Calculated properties

Formula & Space group & Method & Volume [Å³/atom] \\
\hline
rhombohedral EuSeO3 & R3c & r2SCAN meta-GGA & 16 \\
Sc2GeF8 & Cmm2 & r2SCAN+rVV10 & 16 \\